r²SCAN gives an O atom (bonded to 2 In, 1 Ga and 1 Zn; to 1 In, 1 Ga and 1 Zn without the defect; 3.41 Å from the defect) at interstitial H (charge +1; as a hydroxyl; nearest metals Zn at 2.6 Å, In at 2.6 Å, In at 2.7 Å, Ga at 3.3 Å and Ga at 3.6 Å) in reduced-density amorphous InGaZnO4 (ρ = 4.75 g cm⁻³) (remark: not checked against measurements; a learned potential made the glass; includes a lasting rearrangement of the glass; without the cell's charged background, about 0.2 eV higher per unit of positive charge; with the core hole its sign may differ) an O 1s XPS binding energy shift (initial-state approximation) referenced to the mean of all O sites in the defect-free film of 0.19 eV and an initial-state chemical shift of the O 1s XPS binding energy from the same atom's defect-free value of 0.50 eV.